Simulation summary

At the HSE06 + spin-orbit coupling level, n-type conduction in monoclinic RbAu(SeO₄)₂ (space group C2/m, No. 12) shows a Seebeck coefficient at 300 K (doping 1e+18 per cm³) of -710 μV/K, a Seebeck coefficient at 300 K (doping 1e+19 per cm³) of -512 μV/K, a Seebeck coefficient at 300 K (doping 1e+20 per cm³) of -314 μV/K and a Seebeck coefficient at 300 K (doping 1e+21 per cm³) of -112 μV/K.
According to r2SCAN + spin-orbit coupling, hole-type charge carriers in orthorhombic Ag₂BiO₃ (space group Pnn2, No. 34) (remark: The undoped crystal's own electrons and holes change the coefficient by 10 μV/K or more up to 10¹⁹ per cm³ at 900 K, and the second set's often at heavier doping and lower temperature too. Those values hang on the gap, and on giving electrons and holes the same relaxation time. r2SCAN usually makes a gap too narrow. HSE06 gives these bands a gap of 1.50 eV) has a Seebeck coefficient at 300 K (doping 1e+18 per cm³) of 525 μV/K, a Seebeck coefficient at 300 K (doping 1e+19 per cm³) of 329 μV/K, a Seebeck coefficient at 300 K (doping 1e+20 per cm³) of 150 μV/K and a Seebeck coefficient at 300 K (doping 1e+21 per cm³) of 62 μV/K.
According to HSE06 + spin-orbit coupling, n-type conduction in trigonal CaZn₂Sb₂ (space group P3̄m1, No. 164) has a Seebeck coefficient at 300 K (doping 1e+18 per cm³) of -408 μV/K, a Seebeck coefficient at 300 K (doping 1e+19 per cm³) of -232 μV/K, a Seebeck coefficient at 300 K (doping 1e+20 per cm³) of -110 μV/K and a Seebeck coefficient at 300 K (doping 1e+21 per cm³) of -26 μV/K.
At the HSE06 + spin-orbit coupling level, n-type conduction in monoclinic NaSbS₂ shows a Seebeck coefficient at 300 K (doping 1e+18 per cm³) of -544 μV/K, a Seebeck coefficient at 300 K (doping 1e+19 per cm³) of -353 μV/K, a Seebeck coefficient at 300 K (doping 1e+20 per cm³) of -186 μV/K and a Seebeck coefficient at 300 K (doping 1e+21 per cm³) of -52 μV/K.
At the HSE06 + spin-orbit coupling level, electrons in delafossite LaCuO2 (space group R-3m) shows a Seebeck coefficient at 300 K (doping 1e+18 per cm³) of -559 μV/K, a Seebeck coefficient at 300 K (doping 1e+19 per cm³) of -362 μV/K, a Seebeck coefficient at 300 K (doping 1e+20 per cm³) of -176 μV/K and a Seebeck coefficient at 300 K (doping 1e+21 per cm³) of -51 μV/K.
At the r2SCAN + spin-orbit coupling level, n-type conduction in hexagonal MoAl₅ (space group P6₃22, No. 182) (remark: The undoped crystal's own electrons and holes change the coefficient by 10 μV/K or more up to 10²¹ per cm³ at 300 K, up to 10²¹ at 600 K and up to 10²¹ at 900 K, and the second set's often at heavier doping and lower temperature too. Those values hang on the overlap, and on giving electrons and holes the same relaxation time. HSE06 gives these bands no gap) shows a Seebeck coefficient at 300 K (doping 1e+18 per cm³) of 0 μV/K, a Seebeck coefficient at 300 K (doping 1e+19 per cm³) of 0 μV/K, a Seebeck coefficient at 300 K (doping 1e+20 per cm³) of 0 μV/K and a Seebeck coefficient at 300 K (doping 1e+21 per cm³) of 0 μV/K.
At the HSE06 + spin-orbit coupling level, hole-type charge carriers in orthorhombic SnBrCl (space group Pnma, No. 62) shows a Seebeck coefficient at 300 K (doping 1e+18 per cm³) of 664 μV/K, a Seebeck coefficient at 300 K (doping 1e+19 per cm³) of 466 μV/K, a Seebeck coefficient at 300 K (doping 1e+20 per cm³) of 272 μV/K and a Seebeck coefficient at 300 K (doping 1e+21 per cm³) of 103 μV/K.
At the HSE06 + spin-orbit coupling level, hole-type charge carriers in rhombohedral TlBS₂ (space group R3̄m, No. 166) shows a Seebeck coefficient at 300 K (doping 1e+18 per cm³) of 701 μV/K, a Seebeck coefficient at 300 K (doping 1e+19 per cm³) of 503 μV/K, a Seebeck coefficient at 300 K (doping 1e+20 per cm³) of 307 μV/K and a Seebeck coefficient at 300 K (doping 1e+21 per cm³) of 123 μV/K.
According to r2SCAN + spin-orbit coupling, n-type conduction in tetragonal Y₂VO₄(PO₄) (space group I4̄m2, No. 119) has a Seebeck coefficient at 300 K (doping 1e+18 per cm³) of -576 μV/K, a Seebeck coefficient at 300 K (doping 1e+19 per cm³) of -379 μV/K, a Seebeck coefficient at 300 K (doping 1e+20 per cm³) of -191 μV/K and a Seebeck coefficient at 300 K (doping 1e+21 per cm³) of -57 μV/K.
According to HSE06 + spin-orbit coupling, holes in Ba3Sc2S6 (space group I4/mmm) has a Seebeck coefficient at 300 K (doping 1e+18 per cm³) of 479 μV/K, a Seebeck coefficient at 300 K (doping 1e+19 per cm³) of 280 μV/K, a Seebeck coefficient at 300 K (doping 1e+20 per cm³) of 92 μV/K and a Seebeck coefficient at 300 K (doping 1e+21 per cm³) of 25 μV/K.
At the r2SCAN + spin-orbit coupling level, hole-type charge carriers in orthorhombic SrBi₂Ta₂O₉ (space group Aea2, No. 41) shows a Seebeck coefficient at 300 K (doping 1e+18 per cm³) of 748 μV/K, a Seebeck coefficient at 300 K (doping 1e+19 per cm³) of 550 μV/K, a Seebeck coefficient at 300 K (doping 1e+20 per cm³) of 353 μV/K and a Seebeck coefficient at 300 K (doping 1e+21 per cm³) of 161 μV/K.
At the HSE06 + spin-orbit coupling level, n-type conduction in rhombohedral AgNO₃ (space group R3c, No. 161) shows a Seebeck coefficient at 300 K (doping 1e+18 per cm³) of -570 μV/K, a Seebeck coefficient at 300 K (doping 1e+19 per cm³) of -372 μV/K, a Seebeck coefficient at 300 K (doping 1e+20 per cm³) of -184 μV/K and a Seebeck coefficient at 300 K (doping 1e+21 per cm³) of -53 μV/K.
At the r2SCAN + spin-orbit coupling level, hole-type charge carriers in orthorhombic BaSbF₅ (space group Pbcm, No. 57) shows a Seebeck coefficient at 300 K (doping 1e+18 per cm³) of 617 μV/K, a Seebeck coefficient at 300 K (doping 1e+19 per cm³) of 419 μV/K, a Seebeck coefficient at 300 K (doping 1e+20 per cm³) of 226 μV/K and a Seebeck coefficient at 300 K (doping 1e+21 per cm³) of 65 μV/K.
According to HSE06 + spin-orbit coupling, holes in C2H3KN8O2 (space group P-1) (remark: The holes are so heavy that they may hop rather than move in bands, which the calculation assumes) has a Seebeck coefficient at 300 K (doping 1e+18 per cm³) of 689 μV/K, a Seebeck coefficient at 300 K (doping 1e+19 per cm³) of 491 μV/K, a Seebeck coefficient at 300 K (doping 1e+20 per cm³) of 293 μV/K and a Seebeck coefficient at 300 K (doping 1e+21 per cm³) of 98 μV/K.
At the HSE06 + spin-orbit coupling level, n-type conduction in monoclinic Ag₂AuAlF₆ (space group C2/m, No. 12) shows a Seebeck coefficient at 300 K (doping 1e+18 per cm³) of -567 μV/K, a Seebeck coefficient at 300 K (doping 1e+19 per cm³) of -371 μV/K, a Seebeck coefficient at 300 K (doping 1e+20 per cm³) of -190 μV/K and a Seebeck coefficient at 300 K (doping 1e+21 per cm³) of -60 μV/K.
According to r2SCAN + spin-orbit coupling, n-type conduction in tetragonal La₂Zr₂O₅S₂ (space group I4/mmm, No. 139) has a Seebeck coefficient at 300 K (doping 1e+18 per cm³) of -489 μV/K, a Seebeck coefficient at 300 K (doping 1e+19 per cm³) of -291 μV/K, a Seebeck coefficient at 300 K (doping 1e+20 per cm³) of -100 μV/K and a Seebeck coefficient at 300 K (doping 1e+21 per cm³) of -37 μV/K.
According to HSE06 + spin-orbit coupling, hole-type charge carriers in inverse spinel Zn₂SnO₄ (space group Imma, No. 74) has a Seebeck coefficient at 300 K (doping 1e+18 per cm³) of 733 μV/K, a Seebeck coefficient at 300 K (doping 1e+19 per cm³) of 534 μV/K, a Seebeck coefficient at 300 K (doping 1e+20 per cm³) of 337 μV/K and a Seebeck coefficient at 300 K (doping 1e+21 per cm³) of 140 μV/K.
At the HSE06 + spin-orbit coupling level, hole-type charge carriers in monoclinic GaSi₃C₃N (space group Pm, No. 6) shows a Seebeck coefficient at 300 K (doping 1e+18 per cm³) of 488 μV/K, a Seebeck coefficient at 300 K (doping 1e+19 per cm³) of 294 μV/K, a Seebeck coefficient at 300 K (doping 1e+20 per cm³) of 129 μV/K and a Seebeck coefficient at 300 K (doping 1e+21 per cm³) of 53 μV/K.
According to HSE06 + spin-orbit coupling, hole-type charge carriers in orthorhombic SrBiO₂I (space group Cmcm, No. 63) has a Seebeck coefficient at 300 K (doping 1e+18 per cm³) of 672 μV/K, a Seebeck coefficient at 300 K (doping 1e+19 per cm³) of 474 μV/K, a Seebeck coefficient at 300 K (doping 1e+20 per cm³) of 284 μV/K and a Seebeck coefficient at 300 K (doping 1e+21 per cm³) of 128 μV/K.
At the r2SCAN + spin-orbit coupling level, n-type conduction in half-Heusler HoPtSb (remark: The undoped crystal's own electrons and holes change the coefficient by 10 μV/K or more up to 10¹⁸ per cm³ at 600 K and up to 10¹⁹ at 900 K, and the second set's often at heavier doping and lower temperature too. Those values hang on the gap, and on giving electrons and holes the same relaxation time. In the DFT code and without spin-orbit coupling, HSE06 gives these bands a gap of 0.74 eV) shows a Seebeck coefficient at 300 K (doping 1e+18 per cm³) of -115 μV/K, a Seebeck coefficient at 300 K (doping 1e+19 per cm³) of -73 μV/K, a Seebeck coefficient at 300 K (doping 1e+20 per cm³) of -134 μV/K and a Seebeck coefficient at 300 K (doping 1e+21 per cm³) of -70 μV/K.
At the HSE06 + spin-orbit coupling level, n-type conduction in orthorhombic CaAgVO₄ (space group Pnma, No. 62) shows a Seebeck coefficient at 300 K (doping 1e+18 per cm³) of -588 μV/K, a Seebeck coefficient at 300 K (doping 1e+19 per cm³) of -390 μV/K, a Seebeck coefficient at 300 K (doping 1e+20 per cm³) of -200 μV/K and a Seebeck coefficient at 300 K (doping 1e+21 per cm³) of -55 μV/K.
At the HSE06 + spin-orbit coupling level, n-type conduction in triclinic ZnIn₃AsSe₄ (space group P1, No. 1) shows a Seebeck coefficient at 300 K (doping 1e+18 per cm³) of -235 μV/K, a Seebeck coefficient at 300 K (doping 1e+19 per cm³) of -83 μV/K and a Seebeck coefficient at 300 K (doping 1e+20 per cm³) of -23 μV/K.
According to HSE06 + spin-orbit coupling, hole-type charge carriers in tetragonal HfCuGe (space group I4/mmm, No. 139) has a Seebeck coefficient at 300 K (doping 1e+18 per cm³) of -2 μV/K, a Seebeck coefficient at 300 K (doping 1e+19 per cm³) of -2 μV/K, a Seebeck coefficient at 300 K (doping 1e+20 per cm³) of -2 μV/K and a Seebeck coefficient at 300 K (doping 1e+21 per cm³) of -2 μV/K.
According to r2SCAN + spin-orbit coupling, hole-type charge carriers in monoclinic La₂ZnO₄ (space group C2/m, No. 12) has a Seebeck coefficient at 300 K (doping 1e+18 per cm³) of 714 μV/K, a Seebeck coefficient at 300 K (doping 1e+19 per cm³) of 516 μV/K, a Seebeck coefficient at 300 K (doping 1e+20 per cm³) of 320 μV/K and a Seebeck coefficient at 300 K (doping 1e+21 per cm³) of 139 μV/K.